DFT results

formula  system  method  remark  solution energy at the lowest site (from the free gas, negative if bound, median over 5 cells) [eV]
a-SiO2 after densification  one Xe atom  r2SCAN on r2SCAN+rVV10 geometries  not checked against measurements; the glass is a bond-switching model  1.14